MACE-MPA-0 (machine-learned potential) predicts that orthorhombic SrAuZn2Ge (space group Fmm2, No. 42) has a volume of 21.2 Å³/atom.

HISS gives a N-on-O substitution (NO) (next to 3 Al and 1 Mg) in rhombohedral Mg2GaAl3O8 (space group R3m, No. 160) (1 of 32 replaced) a calculated gap between filled and empty levels of 3.534 eV, a net spin moment of the cell of 1 μB and a largest spin moment on one atom of 0.659 μB.

AM05 predicts that rhombohedral SrCaNiZn(11-20) (space group R3m, No. 160) (6.3 Å thick film) has a work function of 1.92 eV.

DFT (PBEsol) predicts that F substituting for O (site 1 of 4) in CuZnP2O7 (space group C2) (1 in 28) has a calculated widest gap near the Fermi level of 2.120 eV.

HSE06 hybrid DFT predicts that RhGa4Al (space group I4/mcm) has a bulk modulus of 101 GPa.

r2SCAN meta-GGA predicts that a neutral Se-on-S antisite (SeS) in orthorhombic BaLaCuS2Se (space group Cmcm, No. 63) (vs. pure elements, 36 atoms/cell) has a defect formation energy of 0.26 eV.

sX-LDA predicts that triclinic InSeO3F(001) (space group P-1, No. 2) (19.6 Å thick film) has an electron affinity of 3.98 eV.

r2SCAN+SOC gives a Ni-on-Rh substitution (NiRh) in tetragonal TiRhAl5 (space group P4/mmm, No. 123) (1 of 4 replaced) a density of states within about 0.4 eV of the Fermi level of 0.382 states/eV per atom.

r2SCAN+SOC gives V substituting for Ti (next to 3 Al, 12 Mn and 1 Ti) in Ti3Mn8Al (space group P3m1) (1 in 9) a density of states within about 0.4 eV of the Fermi level of 1.067 states/eV per atom.

DFT (PBEsol) gives hexagonal Sc2ZrAl6 (space group P6/mmm, No. 191) a lowest optical phonon at the zone centre (negative if imaginary) of 139.5 cm⁻¹.

DFT (PBEsol) predicts that CsH2I (space group Pmmn) (remark: doubtful) has a hole mass (harmonic mean over directions) of 1.466 m_e.

r2SCAN+rVV10 predicts that an Y-on-Ta substitution (YTa) in 1T-tantalum(IV) sulfide (space group P-3m1, No. 164) (1 of 9 replaced) has a substitution energy of -1.63 eV.